DFT results

We ran r2SCAN+U on Mn2Sb2O7 (Fd-3m) and found that its high-frequency edge of the phonon DOS is 880 1/cm, its mean phonon frequency is 354 1/cm, its Debye temperature from the mean phonon frequency is 679 K, its largest phonon band gap is 126 1/cm, its energy of zero-point lattice vibrations is 65.8 meV atom⁻¹ and its cV(298 K) is 0.452 J g⁻¹ K⁻¹.
We ran HSE06 + SOC on negative charge carriers (e⁻) in AuSn₂As₃ (Cc, monoclinic) and found that its S (300 K, doping 1e+18 cm⁻³) is -13 μV K⁻¹, its S (300 K, doping 1e+19 cm⁻³) is -25 μV K⁻¹, its S (300 K, doping 1e+20 cm⁻³) is -70 μV K⁻¹ and its S (300 K, doping 1e+21 cm⁻³) is -26 μV K⁻¹.
When Cu3PSe4 (Pmn21) is calculated with DFT (r2SCAN), the frequency of the strongest IR mode is 341 1/cm, the intensity of the strongest IR band is 243 km/mol, the total IR intensity is 741 km/mol and the ωLO,max is 379 1/cm.
When YMnInSe₃ (Cmcm, orthorhombic) is calculated with r2SCAN+rVV10 (remark: has imaginary modes), the most negative vibrational frequency of the lattice is -17 1/cm, the high-frequency edge of the phonon DOS is 264 1/cm and the highest zone-centre LO frequency is 263 1/cm.
We ran DFT (r2SCAN) on BiRuS (P2₁/c, monoclinic) and found that its binding energy Eb of the Frohlich hole polaron is 6 meV and its Fröhlich polaron binding energy Ep (electron) is 6 meV.
When negative charge carriers (e⁻) in AgSnAsTe₃ (P2₁/m, monoclinic) is calculated with HSE06 + SOC, the S (300 K, doping 1e+18 cm⁻³) is -500 μV K⁻¹, the S (300 K, doping 1e+19 cm⁻³) is -308 μV K⁻¹, the S (300 K, doping 1e+20 cm⁻³) is -140 μV K⁻¹ and the S (300 K, doping 1e+21 cm⁻³) is -35 μV K⁻¹.
When Ti(CO₃)₂ (P2₁/c, monoclinic) is calculated with DFT (r2SCAN), the ωLO,max is 1656 1/cm.
We ran r2SCAN+rVV10 on YbBr₂ (Pbca, orthorhombic) (evaluated at temperature T = 300 K) and found that its frequency below which phonons contribute 50% of κL in 100 nm grains is 32 1/cm and its frequency below which phonons contribute 90% of κL in 100 nm grains is 98 1/cm.
When ZrPdSn (F-43m) is calculated with DFT (r2SCAN), the mean on-site force constant Φii of Zr is 162 N/m, the mean on-site force constant Φii of Pd is 154 N/m and the mean on-site force constant Φii of Sn is 150 N/m.
When IrAl₃ (P6₃/mmc, hexagonal) is calculated with DFT (r2SCAN), the pressure shift rate of the highest-frequency vibrational mode is 4.0 cm-1/GPa, the mode Grüneisen parameter of the highest-frequency phonon is 1.57, the minimum mode Grüneisen parameter γ_min (ω ≥ 50 cm-1) is 0.0 and the bulk modulus B is 165 GPa.
When negative charge carriers (e⁻) in Mg₂Al₂Se₅ (P3̄m1, trigonal) is calculated with HSE06 + SOC, the S (900 K, doping 1e+18 cm⁻³) is -564 μV K⁻¹, the S (900 K, doping 1e+19 cm⁻³) is -376 μV K⁻¹, the S (900 K, doping 1e+20 cm⁻³) is -235 μV K⁻¹ and the S (900 K, doping 1e+21 cm⁻³) is -115 μV K⁻¹.
We ran HSE06 + SOC on negative charge carriers (e⁻) in Bi₂OS₂ (Cmc2₁, orthorhombic) and found that its S (600 K, doping 1e+18 cm⁻³) is -463 μV K⁻¹, its S (600 K, doping 1e+19 cm⁻³) is -270 μV K⁻¹, its S (600 K, doping 1e+20 cm⁻³) is -114 μV K⁻¹ and its S (600 K, doping 1e+21 cm⁻³) is -74 μV K⁻¹.